Computed values

Crystal  System  Functional  Remark  ΔG‡(80 °C, largest rise from reactants or any earlier minimum, incl. off-path) [kJ mol⁻¹]  Base-10 logarithm of the per-bond Eyring rate in s⁻¹ at 80 °C and a pre-associated etchant concentration of 1 mol L⁻¹
the aqueous cleavage of the Si-O bond of Si(NH2)3-OSiH3 (a cluster model of silicon oxynitride) by HF2⁻ with NH4⁺  3 further explicit waters, etchant at 1 mol/L, its parts already together, associative path  ωB97M-V/SMD//B3LYP-D4  this method missed its lab check; the change with temperature is unreliable; probably overstates the barrier, as another protonated group would leave first  95.3  -1.2